Calculated properties

Compound & Space group & Case & lab value & Functional & Remark & Result \\
\hline
SnSi$_2$ & P3m1 & (11$\bar{2}$0) facet, 4.1 Å film, hydrogen-capped & - & GGA-PBEsol & - & ionization potential 5.01 eV \\
AlIn$_3$P$_2$AsSb & Pmm2 & - & - & GGA-PBEsol & - & polycrystalline shear modulus in the Voigt-Reuss-Hill approximation 29.56 GPa; VRH Young's modulus 76.25 GPa; frequency of the highest optical mode at Γ in the computed cell 383.0 cm^-1; energy relative to the composition-weighted average of In$_4$P$_2$AsSb and Al$_4$P$_2$AsSb in their Pmm2 forms 7.433 meV/atom; ν (Hill average) 0.290; empirical Vickers hardness estimate 4.463 GPa \\
cinnabar-type mercury(II) selenide & P3$_1$21 & (10$\bar{1}$0) facet, 6.2 Å film & bulk HgSe (F-43m): band gap 0.0 eV (zero-gap material) & HSE06@PBE & - & calculated energy gap 1.71 eV \\
ordered NbAs$_{0.25}$P$_{0.75}$ & C2 & - & - & r²SCAN+rVV10 & doubtful: it includes the strain energy of another functional's geometry & enthalpy of formation -1.03 eV atom⁻¹ \\
baddeleyite-type hafnium dioxide & - & (0 1 0) facet, 5.2 Å film & HfO2 (phase not stated): electron affinity 2.7 eV & HSE06@PBE & - & CBM depth below vacuum 1.67 eV \\
diamond-cubic Ge & Fd-3m & neutral H interstitial, 32-atom cell & - & GGA-PBE & doubtful & density of states N(E) averaged over approximately E$_F$ ± 0.4 eV 0.129 states/eV per atom \\
ordered InP$_{0.8}$As$_{0.2}$ & I$\bar{4}$m2 & (1 0 0) facet, 4.2 Å film & - & revPBE+D3(BJ) & doubtful: it includes the strain energy of another functional's geometry & specific surface energy 0.72 J/m^2 \\
Ni$_3$Zn$_2$Sn$_2$ & C2/m & (0 0 1) facet, 9.4 Å film & - & GGA-PBEsol & - & density of states N(E) averaged over approximately E$_F$ ± 0.2 eV 0.548 states/eV per atom \\
wurtzite zinc monoselenide & P6$_3$mc & (10$\bar{1}$0) facet, 10.5 Å film & ZnSe (F-43m): surface energy 0.6 J/m² ((110) face, fracture energy, fracture experiments) & PET-OMat-S (machine-learned potential) & - & specific surface energy 0.27 J/m^2 \\
Ga & Cmce & (100) surface, 9.1 Å film & Ga (Cmce): mean surface energy 0.767 J/m² (283 to 293 K) & BLYP & doubtful: it includes the strain energy of another functional's geometry & specific surface energy 0.15 J/m^2 \\
FeCo$_2$Ni$_3$ & C2/m & - & - & GGA-PBEsol & - & density of states N(E) averaged over approximately E$_F$ ± 0.2 eV 1.093 states/eV per atom; spin polarization around the Fermi energy -71.31 %; largest atomic spin magnetic moment 2.560 Bohr magnetons \\
Pb4Te2SSe & Pmmm & - & - & GGA-PBEsol & - & polycrystalline shear modulus in the Voigt-Reuss-Hill approximation 28.42 GPa; VRH Young's modulus 71.53 GPa; frequency of the highest optical mode at Γ in the computed cell 154.7 cm^-1; ν (Hill average) 0.258; longitudinal wave velocity of the polycrystalline aggregate 3.274 km s⁻¹; S-wave velocity of the polycrystalline material 1.869 km s⁻¹ \\
ilmenite magnesium metastannate & - & (0001) facet, 4.7 Å film & MgSnO3 (phase not stated): optical gap 3.38 eV (film, direct allowed, spray-deposited from 1:1 Mg:Sn solution, annealed at 500 C, Tauc plot) & HSE06@PBE & - & calculated energy gap 4.73 eV \\
β-cobalt metal & - & - & saturation moment per atom 1.7 μB (fcc, bulk phase value) & LDA & - & total magnetic moment per atom 1.53 μ_B/atom \\
2H-molybdenum(IV) telluride & - & sheet, 4 layers & - & rev-vdW-DF2 & - & cleavage energy E$_{cl}$ 0.36 J/m^2 \\
hexagonal germanium oxide & - & neutral vacancy on the Ge sublattice, 27-atom cell & - & GGA-PBE & doubtful & largest atomic spin magnetic moment 0.610 Bohr magnetons \\